Calculated properties

Y3Ir2In4 (P-6) | DFT (PBEsol) | DOS near EF (about ±0.4 eV) 0.562 states/eV per atom
YbCu2Si2, (100) slab, thickness ≈ 8 Å, Au substituted for the outermost Cu | SOGGA | work function 4.36 eV